Simulation summary

La2Pd3AuZn4 in P-4m2
functional: DFT-r2SCAN
mean Bader basin volume V_Bader of La: 22.5 Å3
mean Bader basin volume V_Bader of Pd: 22.5 Å3
mean Bader basin volume V_Bader of Au: 23.5 Å3
mean Bader basin volume V_Bader of Zn: 15.2 Å3

BaPt in P63/mmc
functional: DFT-r2SCAN
mean Bader basin volume V_Bader of Ba: 28.4 Å3
mean Bader basin volume V_Bader of Pt: 32.6 Å3

Ni₄Sc₃Si₂Sn₂ in Immm
functional: DFT-r2SCAN
mean Bader basin volume V_Bader of Sc: 11.0 Å3
mean Bader basin volume V_Bader of Ni: 14.3 Å3
mean Bader basin volume V_Bader of Sn: 26.4 Å3
mean Bader basin volume V_Bader of Si: 15.9 Å3

C₁₄H₂₀N₂O₂S in P1̄
functional: r2SCAN+rVV10
mean Bader basin volume V_Bader of C: 10.9 Å3
mean Bader basin volume V_Bader of H: 6.4 Å3
mean Bader basin volume V_Bader of O: 17.3 Å3
mean Bader basin volume V_Bader of N: 10.7 Å3
mean Bader basin volume V_Bader of S: 5.5 Å3

Ga₂Ni₉W in P4/mmm
functional: DFT-r2SCAN
mean Bader basin volume V_Bader of W: 13.1 Å3
mean Bader basin volume V_Bader of Ni: 11.0 Å3
mean Bader basin volume V_Bader of Ga: 11.2 Å3

Ag2InGa2 in P63/mmc
functional: DFT-r2SCAN
mean Bader basin volume V_Bader of Ag: 21.3 Å3
mean Bader basin volume V_Bader of In: 21.5 Å3
mean Bader basin volume V_Bader of Ga: 19.2 Å3

Cr₃FeZr₂ in Amm2
functional: DFT-r2SCAN
mean Bader basin volume V_Bader of Zr: 15.7 Å3
mean Bader basin volume V_Bader of Cr: 16.3 Å3
mean Bader basin volume V_Bader of Fe: 16.6 Å3

AlHf₄S₈ in F4̄3m
functional: DFT-r2SCAN
mean Bader basin volume V_Bader of Al: 5.8 Å3
mean Bader basin volume V_Bader of Hf: 12.8 Å3
mean Bader basin volume V_Bader of S: 26.8 Å3